DFT results

- Na2NiN (space group P2/c): DFT (r2SCAN) magnetic moment 0.0 μB per atom